With r2SCAN on HSE06 geometries, we obtain for a substitutional Y impurity at the Zr site complexed with a substitutional Ta impurity at the Hf site in hafnium zirconium oxide HfZrO$_{4}$ (Pc) (polar orthorhombic phase, Hf and Zr in alternate (001) planes, charge +1, spin 1/2, about C1 symmetry, nucleus: O with 2 Hf at 2.05 to 2.28 Å and 1 Zr at 2.17 Å, 2.39 Å from the atom with the most spin) (remark: a lower, rearranged state exists) a nuclear quadrupole coupling constant of ¹⁷O of -4.20 MHz and a net spin within the atom's Voronoi cell of 0.272 electrons.
Calculations on an interstitial H atom complexed with a substitutional Sc impurity at the Hf site in monoclinic HfO$_{2}$ (charge -1, spin 1/2, about C1 symmetry, nucleus: O with 4 Hf at 2.11 to 2.28 Å, 2.19 Å from the atom with the most spin) with r2SCAN on HSE06 geometries (remark: this charge is never the stable one) yield a nuclear quadrupole coupling constant of ¹⁷O of -0.52 MHz and a net spin within the atom's Voronoi cell of 0.076 electrons.
With r2SCAN on HSE06 geometries, we obtain for Mn on Al's site in alpha-Al2O3 (R-3c) (charge 0, spin 2, about C1 symmetry, nucleus: O with 3 Al at 1.87 to 2.00 Å and 1 Mn at 1.88 Å, 1.88 Å from the atom with the most spin) (remark: the sign means little, as η is near 1) a nuclear quadrupole coupling constant of ¹⁷O of 2.79 MHz.
With r2SCAN on HSE06 geometries, we obtain for an interstitial H atom complexed with a substitutional B impurity at the Mg site in rock salt MgO (charge +1, spin 1/2, about Cs symmetry, nucleus: O with 1 B at 1.47 Å and 4 Mg at 2.12 to 2.24 Å, 1.47 Å from the atom with the most spin) (remark: this charge is never the stable one) a nuclear quadrupole coupling constant of ¹⁷O of -4.36 MHz and a net spin within the atom's Voronoi cell of 0.029 electrons.
Calculations on a substitutional Li impurity at the Ga site complexed with a substitutional Fe impurity at the Ga site in monoclinic Ga$_{2}$O$_{3}$ (charge -1, spin 2, on the Ga site with 4 O at a mean 1.84 Å and the Ga site with 6 O at a mean 2.00 Å, about C1 symmetry, nucleus: O with 2 Ga at 1.84 to 1.85 Å and 1 Fe at 1.93 Å, 1.93 Å from the atom with the most spin) with r2SCAN on HSE06 geometries yield a nuclear quadrupole coupling constant of ¹⁷O of 6.29 MHz and a net spin within the atom's Voronoi cell of 0.092 electrons.
Calculations on a vacancy on the Si sublattice complexed with a substitutional P impurity at the Si site in zircon-type HfSiO$_{4}$ (charge 0, spin 1/2, about C1 symmetry, nucleus: O with 1 O at 1.31 Å, part of the defect and with the most spin) with r2SCAN on HSE06 geometries yield a nuclear quadrupole coupling constant of ¹⁷O of 18.8 MHz and a net spin within the atom's Voronoi cell of 0.654 electrons.
Calculations on Ga on Zr's site next to a vacancy of O in monoclinic ZrO2 (P21/c) (charge +2, spin 1/2, on the O site with 3 Zr at a mean 2.09 Å, about C1 symmetry, nucleus: O with 1 Ga at 1.97 Å and 2 Zr at 2.18 to 2.68 Å, with the most spin) with r2SCAN on HSE06 geometries yield a nuclear quadrupole coupling constant of ¹⁷O of -11.2 MHz and a net spin within the atom's Voronoi cell of 0.768 electrons.
Calculations on a substitutional Zr impurity at the La site complexed with a substitutional Si impurity at the La site in hexagonal La$_{2}$O$_{3}$ (P$\bar{3}$m1) (charge +1, spin 1/2, about Cs symmetry, nucleus: O with 1 Si at 1.65 Å, 1 Zr at 2.45 Å and 2 La at 2.62 Å, 2.45 Å from the atom with the most spin) with r2SCAN on HSE06 geometries (remark: this charge is never the stable one) yield a nuclear quadrupole coupling constant of ¹⁷O of -2.87 MHz and a net spin within the atom's Voronoi cell of 0.042 electrons.
With PBEsol on HSE06 geometries, we obtain for a substitutional N impurity at the O site complexed with a substitutional Ca impurity at the Y site in cubic Y$_{2}$O$_{3}$ (charge -1, spin 1/2, on the Y site with 6 O at a mean 2.28 Å, about C1 symmetry, nucleus: O with 4 Y at 2.26 to 2.31 Å, 3.0 Å from the atom with the most spin) (remark: the sign means little, as η is near 1) a nuclear quadrupole coupling constant of ¹⁷O of 0.70 MHz.
With r2SCAN on HSE06 geometries, we obtain for a substitutional Zr impurity at the Si site complexed with a substitutional As impurity at the Si site in α-quartz SiO$_{2}$ (P3$_{2}$21) (charge 0, spin 1/2, about C1 symmetry, nucleus: O with 1 Si at 1.63 Å and 1 As at 1.79 Å, 1.79 Å from the atom with the most spin) (remark: this charge is never the stable one) a nuclear quadrupole coupling constant of ¹⁷O of -6.29 MHz and a net spin within the atom's Voronoi cell of 0.186 electrons.
Calculations on a substitutional Cr impurity at the Sn site in rutile SnO$_{2}$ (P4$_{2}$/mnm) (charge 0, spin 1, about D2h symmetry, nucleus: O with 3 Sn at 2.05 to 2.06 Å, 3.63 Å from the atom with the most spin, mean of 4 alike) with r2SCAN on HSE06 geometries yield a nuclear quadrupole coupling constant of ¹⁷O of 6.47 MHz and a net spin within the atom's Voronoi cell of -0.001 electrons.